TiTaO4 (P-4m2) by MACE-MPA-0 (machine-learned potential) → volume 10.5 A^3/atom
NiFe intermetallic (#25) by PET-OMat-S (machine-learned potential) → ΔH_f -0.02 eV atom⁻¹
titanium hafnium molybdenum carbide Ti2HfMoC4 (#12), ε_[010] = +1.2%, uniaxial by DFT-r2SCAN → cell parameter a 10.30 angstrom, unit cell dimension b 3.160 angstrom, c-axis length 5.392 angstrom, theoretical density 8.036 g cm⁻³, mean nearest-neighbour distance 2.178 angstrom, shortest Hf–X distance (X in the first shell) 2.243 angstrom
lithium calcium aluminum phosphide LiCaAlP2 (#47), (001)-plane biaxial strain: -0.75% by DFT-PBE → largest Al–ligand distance in the first coordination shell 2.453 angstrom, ε_⊥ (normal to the (001) plane) 2.103 %